Simulation summary

## indium selenide chloride (InSeCl) (#160)
HSE06+D3 results
magnetic moment: 0.0 μ_B/atom

## KCaICl2 (#63)
DD-RSH-CAM with spin-orbit coupling results
calculated band gap Eg: 6.3 eV

## Zr2CS MAX phase (P63/mmc)
r2SCAN results
ρ: 6.06 g/cm³
energy relative to competing phases: -56 meV atom⁻¹
total DOS at the Fermi energy: 0.18 per eV per atom
measured: density 6.2 g/cm³

## ordered TeI0.5Br0.5 (#12)
a calculation of effective masses (r2SCAN on HSE06+D3's structure, without spin-orbit coupling) results
lowest hole effective mass in any crystal direction: 0.96 m_e
hole effective mass in the heaviest direction: 1.67 m_e
energy separation between the highest and second-highest valence bands at the VBM k-point: 0.56 eV
smallest splitting between the lowest and next conduction bands near the conduction band minimum: 0.12 eV
minimum energy spacing between the highest and second-highest valence bands near the band edge: 0.32 eV
larger of mean me* and mean mh* at the r²SCAN level: 1.20 m_e